{"formula": "HfSiO₄", "sg": "No. 141", "case": "Asᵢ diffusion, zircon-type, singly negative", "xc": "HSE06", "migration energy along [0 0 1] [eV]": 0.74}
{"formula": "InP", "case": "V_P-mediated Se_P diffusion, zinc-blende, doubly positive", "xc": "RPA+ on r²SCAN's orbitals", "remark": "The guest and the vacancy have formal charges of one sign, so they may repel, and be kept together only by the definition; this method missed its lab check", "Em (3D) [eV]": 2.35}
{"formula": "GeO2", "case": "N migration by the interstitial mechanism, rutile, charge +1", "xc": "RPA+ on r²SCAN's orbitals", "remark": "this method missed its lab check", "Em (3D) [eV]": 0.82}
{"formula": "ZnTe", "sg": "F-43m", "case": "Li migration by the interstitial mechanism, zinc-blende, charge +1", "xc": "r2SCAN", "Em (3D) [eV]": 0.35}